{"compound": "3C-SiC", "system": "Pb substituting for C, with 1 × 10²⁰ cm⁻³ of charge-neutral defects", "method": "PBEsol (partly with r2SCAN force constants) + T-matrix and Boltzmann transport", "remark": "the same calculation in r2SCAN missed its lab check", "mean phonon-defect scattering rate (2 THz) [ns⁻¹]": 16, "mean phonon-defect scattering rate (3 THz) [ns⁻¹]": 880, "mean phonon-defect scattering rate (4 THz) [ns⁻¹]": 61, "mean phonon-defect scattering rate (6 THz) [ns⁻¹]": 52, "mean phonon-defect scattering rate (8 THz) [ns⁻¹]": 140, "mean phonon-defect scattering rate (12 THz) [ns⁻¹]": 130}
{"compound": "monoclinic Ga2O3", "system": "Se substituting for O, threefold-coordinated O site with two octahedral Ga neighbors, neutral charge state, defect concentration 1×10²⁰ cm⁻³", "method": "PBEsol (partly with r2SCAN force constants) + T-matrix and Boltzmann transport", "remark": "the same calculation in r2SCAN missed its lab check", "mean phonon-defect scattering rate (1.5 THz) [ns⁻¹]": 1.3, "mean phonon-defect scattering rate (2 THz) [ns⁻¹]": 6.3, "mean phonon-defect scattering rate (3 THz) [ns⁻¹]": 55, "mean phonon-defect scattering rate (4 THz) [ns⁻¹]": 90, "mean phonon-defect scattering rate (6 THz) [ns⁻¹]": 75}
{"compound": "B4 ZnO", "system": "Li substituting for Zn, charge state -1, free-carrier scattering neglected, defect concentration 1 × 10²⁰ cm⁻³", "method": "HSE06 (partly with r2SCAN force constants) + T-matrix and Boltzmann transport", "remark": "the same calculation in r2SCAN missed its lab check on dopants that give free carriers; the defect's scattering is probably a little low; the longest shear waves are probably too slow", "mean phonon-defect scattering rate (0.5 THz) [ns⁻¹]": 0.014, "mean phonon-defect scattering rate (1 THz) [ns⁻¹]": 0.21}